We ran r²SCAN+rVV10 on La-doped wurtzite Al₀.₈₃Sc₀.₁₇N with La on 8.33% of cation sites (zero stress, one Al₃₆Sc₈La₄N₄₈ special quasirandom structure (SQS)) and found that its mean Bader charge of Al is 2.49 e, its mean Bader charge of La is 1.78 e, its mean Bader charge of Sc is 1.88 e and its mean Bader charge of N is -2.33 e.